Simulation summary

At the PBEsol level, PbSnTe2 (R3m) shows a volume of 33 Å³/atom.
According to PBEsol, gallium suboxide (Ga2O) (P6_3mc, no. 186) has a volume of 16 Å³/atom.
At the SevenNet-l3i5 (machine-learned potential) level, copper(I) nitrate (CuNO3) (R-3c, no. 167) shows a volume of 10 Å³/atom.
According to HSE06, ZrGaTl2 (I4/mmm, no. 139) has a volume of 22 Å³/atom.
According to HSE12+SOC, SrBiAgSe3 (Cmcm) has a volume of 26 Å³/atom.
At the r2SCAN+D3(BJ) level, CsNaOsO4 (I-4, no. 82) shows a volume of 23 Å³/atom.
According to HSE06, Sc3AlN (P6_3/mmc, no. 194) has a volume of 18 Å³/atom.
According to r2SCAN, SrAuSn3 (I4mm) has a volume of 28 Å³/atom.
At the PET-MAD-S 1.6 (machine-learned potential) level, Tl2At3 (I4_1/amd, no. 141) shows a volume of 43 Å³/atom.
According to r2SCAN+rVV10, YSO (Cmce) has a volume of 16 Å³/atom.
According to r2SCAN+SOC, Mg2Pb3S5 (R-3m, no. 166) has a volume of 23 Å³/atom.
According to LDA, NiCoS2 (P-4m2, no. 115) has a volume of 14 Å³/atom.